When VGeO4 in Pmmn is calculated with DFT (r2SCAN), the calculated density is 5.436 g/cm³, the average nearest-neighbor distance is 1.886 Å, the lattice constant a is 6.237 Å, the unit-cell parameter b is 6.246 Å and the unit-cell parameter c is 5.884 Å.